First-principles data

We ran r²SCAN on the substitutional-interstitial Mg-H pair (Mg on the Cu site) in copper [Fm-3m, cubic] (cell with 108 lattice sites, defect–defect distance 4.01 Å, 1 bridging host atom, H 6-fold coordinated to Cu) and found that its change in relaxation volume upon pair formation is 0.3 Å^3, its max. displacement of a matrix atom is 0.06 angstrom, its QTAIM atomic charge q(Mg) is 1.53 e, its nearest Mg–Cu separation is 2.56 angstrom, its off-center displacement of Mg is 0.01 angstrom and its QTAIM atomic charge q(H) is -0.28 e.
We ran r²SCAN on the complex of substitutional Ti_Al with off-centre S_Al in aluminum [Fm-3m, cubic] (cell with 108 lattice sites, actual separation 2.47 Å, nominal site separation 2.82 Å, 2 bridging host atoms, S 3-fold coordinated to Al) and found that its change in relaxation volume upon pair formation is -2.2 Å^3, its max. displacement of a matrix atom is 0.07 angstrom, its QTAIM atomic charge q(Ti) is 0.99 e, its nearest Ti–Al separation is 2.80 angstrom, its off-center displacement of Ti is 0.02 angstrom and its QTAIM atomic charge q(S) is -1.73 e.
We ran r²SCAN on the interstitial-substitutional H-O pair, with O replacing Ir and displaced from the ideal lattice site, in iridium [Fm-3m, cubic] (108-site cell, pair separation 2.06 Å, no common host neighbours, H with 3 and O with 3 Ir neighbours) and found that its change in relaxation volume upon pair formation is -0.4 Å^3, its max. displacement of a matrix atom is 0.12 angstrom, its QTAIM atomic charge q(H) is -0.04 e, its nearest H–Ir separation is 1.79 angstrom, its QTAIM atomic charge q(O) is -0.81 e and its nearest O–Ir separation is 1.99 angstrom.